Simulation summary

Task: estimate the PBEsol result for a neutral Si-on-C antisite in SnSi4C (Imm2) (30-atom cell, from the pure elements).
Answer: energy of formation -1.51 eV

Task: estimate the LDA result for the orthorhombic BeCsF<sub>3</sub>(001) surface (#19) (12.9 Å thin film) (remark: doubtful: it includes the strain energy of another functional's geometry).
Answer: specific surface energy 0.17 J/m²

Q: What does rev-vdW-DF2 give for orthorhombic Ru<sub>8</sub>SeCl<sub>19</sub>Br<sub>4</sub> (#38)?
A: The DOS near E<sub>F</sub> (about ±0.4 eV) is 0.714 states/eV per atom.

Q: What does PBEsol give for the tetragonal Bi<sub>4</sub>Y<sub>5</sub>S(001) surface (#87) (9.2 Å thin film)?
A: The DOS near E<sub>F</sub> (about ±0.2 eV) is 0.303 states/eV per atom.

Task: estimate the r²SCAN result for the hexagonal Hg<sub>3</sub>Sr(0001) surface (#194) (10.2 Å thin film).
Answer: mean nearest-neighbor separation 3.257 Å, slab thickness between the outermost nuclei 8.063 Å and closest atom–atom distance 3.210 Å

Task: estimate the SevenNet-l3i5 (machine-learned potential) result for a neutral missing scandium atom (VSc) in tetragonal Al<sub>3</sub>MoSc<sub>4</sub> (#139) (relative to the pure elements, supercell of 32 atoms).
Answer: energy of formation 1.32 eV

Q: What does optB88-vdW give for Co substituting for Ni (site 2 of 3) in Ba6Ni5O15 (R32) (1 in 5)?
A: The net spin magnetic moment per cell is 3 Bohr magnetons and the largest on-site spin moment is 1.620 Bohr magnetons.

Q: What does TM give for BaCaO2 (P4/mmm)?
A: The formation energy referenced to the Fm-3m phases of BaO and CaO is 187.5 meV/atom.